Calculated properties

Q: What does r2SCAN meta-GGA give for Ga₅Sm₃PbO₁₄ (space group P3) (remark: 4f moments left out)?
A: The magnetic moment is 0.00 Bohr magnetons per atom.

Task: estimate the DFT (PBEsol) result for PdGe (space group Pm3̄m).
Answer: magnetic moment 0.00 Bohr magnetons per atom

Task: estimate the r2SCAN+rVV10 result for InLiSi₂As₄ (space group Pc).
Answer: magnetic moment 0.00 Bohr magnetons per atom

Q: What does r2SCAN meta-GGA give for Sc2RuIn (space group P4/mmm)?
A: The magnetic moment is 0.00 Bohr magnetons per atom.

Q: What does r2SCAN+D4 give for Zr2Se3 (space group Immm)?
A: The magnetic moment is 0.00 Bohr magnetons per atom.

Task: estimate the r2SCAN+rVV10 result for In₂CdI₄ (space group I4̄2m).
Answer: magnetic moment 0.00 Bohr magnetons per atom

Q: What does r2SCAN+rVV10 give for Hf₂MgN₃ (space group P3̄m1)?
A: The magnetic moment is 0.00 Bohr magnetons per atom.

Task: estimate the r2SCAN+rVV10 result for NaCu2S2 (space group R-3m).
Answer: magnetic moment 0.00 Bohr magnetons per atom

Task: estimate the r2SCAN+D4 result for Sb₂Te₃ (space group P3̄m1).
Answer: magnetic moment 0.00 Bohr magnetons per atom

Task: estimate the r2SCAN meta-GGA result for ScZnNaSe₃ (space group R3m).
Answer: magnetic moment 0.00 Bohr magnetons per atom

Q: What does r2SCAN+rVV10 give for GeSbAsSe₄ (space group R3m)?
A: The magnetic moment is 0.00 Bohr magnetons per atom.

Q: What does r2SCAN+rVV10 give for ScLiK₂H₆ (space group Fm3̄m)?
A: The magnetic moment is 0.00 Bohr magnetons per atom.